Simulation summary

Calculations on NaSi<sub>2</sub>N<sub>3</sub> in #44 with r2SCAN+rVV10 yield a self-trapping energy of the hole polaron of 0.15 eV and a single-particle level of the hole polaron measured from the VBM of 0.95 eV. Calculations on cesium oxalate in #55 with r2SCAN yield a self-trapping energy of the hole polaron of 1.28 eV and a single-particle level of the hole polaron measured from the VBM of 3.16 eV. With r2SCAN, we obtain for barium hexafluorostannate in #148 a self-trapping energy of the hole polaron of 1.67 eV and a single-particle level of the hole polaron measured from the VBM of 4.19 eV. Calculations on ordered Ge<sub>0.5</sub>Si<sub>0.5</sub>O<sub>2</sub> in #15 with r2SCAN yield a self-trapping energy of the hole polaron of 0.70 eV and a single-particle level of the hole polaron measured from the VBM of 2.09 eV. Calculations on WSr<sub>6</sub>O<sub>6</sub>F<sub>6</sub> in #148 with r2SCAN+rVV10 yield a self-trapping energy of the hole polaron of 1.08 eV and a single-particle level of the hole polaron measured from the VBM of 2.69 eV. Calculations on B6O3N4 in P31m with r2SCAN+rVV10 (remark: no self-trapped carrier was found) yield a self-trapping energy of the hole polaron of 0.00 eV. With r2SCAN, we obtain for BaHSi<sub>2</sub>B<sub>2</sub>O<sub>8</sub>F in #1 a self-trapping energy of the hole polaron of 0.49 eV and a single-particle level of the hole polaron measured from the VBM of 1.82 eV. Calculations on BeK<sub>2</sub>H<sub>4</sub> in #62 with r2SCAN yield a self-trapping energy of the hole polaron of 1.13 eV and a single-particle level of the hole polaron measured from the VBM of 3.53 eV. Calculations on Be<sub>2</sub>Y<sub>2</sub>O<sub>5</sub> in #2 with r2SCAN yield a self-trapping energy of the hole polaron of 1.08 eV and a single-particle level of the hole polaron measured from the VBM of 2.60 eV. With r2SCAN, we obtain for AlZn<sub>5</sub>Mg<sub>2</sub>OF<sub>15</sub> in #25 a self-trapping energy of the hole polaron of 1.61 eV and a single-particle level of the hole polaron measured from the VBM of 3.23 eV. With r2SCAN, we obtain for Al<sub>4</sub>CuNa<sub>3</sub>O<sub>8</sub> in #1 a self-trapping energy of the hole polaron of 0.82 eV and a single-particle level of the hole polaron measured from the VBM of 1.70 eV. Calculations on BaCHF2 in P-3 with r2SCAN+rVV10 (remark: no self-trapped carrier was found) yield a self-trapping energy of the hole polaron of 0.00 eV. With r2SCAN+rVV10, we obtain for S<sub>2</sub>O<sub>5</sub> in #1 a self-trapping energy of the hole polaron of 1.29 eV and a single-particle level of the hole polaron measured from the VBM of 3.20 eV. Calculations on magnesium telluromolybdate in #18 with r2SCAN+rVV10 yield a self-trapping energy of the hole polaron of 0.55 eV and a single-particle level of the hole polaron measured from the VBM of 1.45 eV. With r2SCAN, we obtain for wollastonite (calcium metasilicate) in #2 a self-trapping energy of the hole polaron of 1.14 eV and a single-particle level of the hole polaron measured from the VBM of 2.58 eV. Calculations on BeSi<sub>3</sub>O<sub>7</sub> in #39 with r2SCAN yield a self-trapping energy of the hole polaron of 0.98 eV and a single-particle level of the hole polaron measured from the VBM of 2.69 eV.